Cu3V4O12 (Im-3)
functional: r²SCAN+U
R at λ = 450 nm: 36 %
R at λ = 550 nm: 36 %
R at λ = 633 nm: 35 %
R at λ = 650 nm: 33 %